Ag [Fm-3m], no spin; r²SCAN+rVV10; E$_f$ 0.00 eV atom⁻¹
Ca4B6O13 [I-43m]; DFT-r2SCAN; E$_f$ -2.88 eV atom⁻¹
TaSi$_2$ (tantalum silicide) [I4/mmm], spin-paired calculation; r²SCAN+rVV10; E$_f$ -0.40 eV atom⁻¹ [experiment: TaSi2 (P6222): formation enthalpy -27.9 kcal/mol, or -0.403 eV/atom (298 K)]
Dy-Pd-In compound Dy$_5$Pd$_2$In [I4/mcm]; DFT-r2SCAN; E$_f$ -0.67 eV atom⁻¹